DFT results

## (101̄2)-oriented BaAuSb surface (P6₃/mmc, #194)
r²SCAN results
work function φ: 3.34 eV

## (111)-oriented PtIn₂ surface (Fm3̄m, #225)
r²SCAN+rVV10 results
work function φ: 4.27 eV

## (0001)-oriented Ti₂HgN surface (P6₃/mmc, #194)
r²SCAN results
work function φ: 4.06 eV

## mercury polonide (HgPo) (Fm3̄m, #225), (331) surface
r²SCAN results
work function φ: 4.89 eV